Calculated properties

* CuGaSn [Fmmm]: PET-OMat-S (machine-learned potential) lowest q = 0 optical phonon frequency ν_opt (minus sign if imaginary) 64.99 1/cm